Calculated properties

Q: What does HSE06 give for an As atom (bonded to 1 As at 2.47 Å, 1 Ga at 2.51 Å and 2 In at 2.65 to 2.68 Å; bonded to the added As; 6.8 Å into the In0.5Ga0.5As from the interface) at As on Ga's site with added H (charge +1; 8.8 Å into the In0.5Ga0.5As from the interface) in a stack of overlayer of Al2O3 on (001)-oriented In0.5Ga0.5As terminated by arsenic atoms (remark: one small model of the interface; the alloy is an ordered stand-in)?
A: The arsenic partial atomic charge (IAO scheme, ground state) is -0.10 e.